InGaZnO₄ (amorphous, low density, 4.75 g/cm³), O atom (neighbours Zn at 1.93 Å (which has 4 O), In at 2.02 Å (4 O), In at 2.19 Å (5 O); 3.36 Å from the defect) at an O vacancy (charge +1; the missing O was bonded to 2 In and 1 Ga; nearest metals Ga at 1.8 Å, In at 2.1 Å, Zn at 3.3 Å, In at 3.5 Å and In at 3.7 Å) by r²SCAN (remark: a learned potential made the glass; this form is never the stable one in HSE06) → s-orbital spin population in the atom's PAW sphere 0.003 electrons, α minus β p-electron population in the atom's PAW sphere 0.063 electrons
amorphous indium gallium zinc oxide with an atomic ratio of In:Ga:Zn = 1:3:6, Ga atom (neighbours O at 1.83, 1.87, 1.91 and 1.97 Å; nearest metal Zn at 3.14 Å; 4.42 Å from the defect) at an O vacancy (charge +1; the missing O was bonded to 2 Ga and 1 Zn; nearest metals Ga at 1.7 Å, Ga at 1.7 Å, Zn at 2.0 Å, Zn at 3.1 Å and Zn at 3.5 Å) by r²SCAN (remark: a learned potential made the glass; this form is never the stable one in HSE06) → s-orbital spin population in the atom's PAW sphere 0.008 electrons, α minus β p-electron population in the atom's PAW sphere 0.007 electrons, net spin of d character in the atom's projector augmented-wave sphere 0.001 electrons
amorphous oxide of In and Ga in the atomic ratio 2:1, In atom (neighbours O at 2.08, 2.17, 2.20 and 2.21 Å; nearest metal In at 3.11 Å; 1.81 Å from the defect) with the most spin in its sphere at an O vacancy (charge +1; the missing O was bonded to 2 In and 2 Ga; nearest metals In at 1.8 Å, Ga at 2.0 Å, In at 2.3 Å, Ga at 2.8 Å and Ga at 3.4 Å) by r²SCAN (remark: a learned potential made the glass; it may ionize in a larger cell; this form is never the stable one in HSE06) → s-orbital spin population in the atom's PAW sphere 0.091 electrons, α minus β p-electron population in the atom's PAW sphere 0.064 electrons, net spin of d character in the atom's projector augmented-wave sphere 0.004 electrons
amorphous In-Ga-Zn oxide (In:Ga:Zn = 4:1:1), In atom (neighbours O at 2.13, 2.17, 2.17, 2.22, 2.24 and 2.38 Å; nearest metal Zn at 2.80 Å; 3.72 Å from the defect) at an O vacancy holding one H (charge 0; as H on metal; the missing O was bonded to 3 In and 1 Zn; nearest metals Zn at 1.6 Å, In at 2.1 Å, In at 2.2 Å, In at 3.6 Å and In at 3.6 Å) by r²SCAN (remark: a learned potential made the glass; this form is never the stable one in HSE06) → s-orbital spin population in the atom's PAW sphere 0.002 electrons, α minus β p-electron population in the atom's PAW sphere 0.001 electrons, net spin of d character in the atom's projector augmented-wave sphere 0.001 electrons
amorphous oxide of In and Zn in the atomic ratio 1:3, O atom (neighbours Zn at 1.91 Å (which has 3 O), Zn at 1.97 Å (4 O), Zn at 1.99 Å (4 O), In at 2.42 Å (6 O); 2.49 Å from the defect) at an O vacancy holding two H (charge +1; as two H on metals; the missing O was bonded to 2 In and 2 Zn; nearest metals Zn at 1.8 Å, Zn at 2.4 Å, In at 2.5 Å, In at 2.6 Å and Zn at 2.7 Å) by LAK on r²SCAN geometries (remark: a learned potential made the glass; the structure isn't a minimum in HSE06; this form is never the stable one in HSE06) → s-orbital spin population in the atom's PAW sphere 0.004 electrons, α minus β p-electron population in the atom's PAW sphere 0.133 electrons
amorphous oxide of Ga and Zn in the atomic ratio 1:5, H atom (neighbours Zn at 1.77 Å (which has 4 O), Zn at 1.83 Å (3 O); nearest O at 2.49 and 2.50 Å) with the most spin in its sphere at interstitial H (charge 0; as H on metal; nearest metals Zn at 1.8 Å, Zn at 1.8 Å, Zn at 2.6 Å, Zn at 2.7 Å and Zn at 3.1 Å) by HSE06 on r²SCAN geometries (remark: a learned potential made the glass; the structure isn't a minimum in HSE06; this form is never the stable one in HSE06) → s-orbital spin population in the atom's PAW sphere 0.209 electrons
amorphous In-Ga oxide (In:Ga = 3:1), In atom (neighbours O at 2.12, 2.16, 2.19, 2.24, 2.25 and 2.27 Å; nearest metal Ga at 3.29 Å; 4.89 Å from the defect) at an O vacancy (charge +1; the missing O was bonded to 2 In and 2 Ga; nearest metals Ga at 1.8 Å, Ga at 2.2 Å, In at 2.5 Å, In at 2.6 Å and In at 3.6 Å) by r²SCAN (remark: a learned potential made the glass; it may ionize in a larger cell; this form is never the stable one in HSE06) → s-orbital spin population in the atom's PAW sphere 0.004 electrons, α minus β p-electron population in the atom's PAW sphere 0.002 electrons, net spin of d character in the atom's projector augmented-wave sphere 0.001 electrons
amorphous indium gallium zinc oxide with an atomic ratio of In:Ga:Zn = 1:2:1, O atom (neighbours Ga at 1.83 Å (which has 3 O), Zn at 1.88 Å (4 O), In at 2.08 Å (5 O); 3.28 Å from the defect) at an O vacancy (charge +1; the missing O was bonded to 2 Ga and 1 Zn; nearest metals Zn at 1.8 Å, Ga at 1.9 Å, Ga at 2.3 Å, Ga at 2.9 Å and Ga at 3.6 Å) by r²SCAN (remark: a learned potential made the glass; this form is never the stable one in HSE06) → s-orbital spin population in the atom's PAW sphere 0.007 electrons, α minus β p-electron population in the atom's PAW sphere 0.043 electrons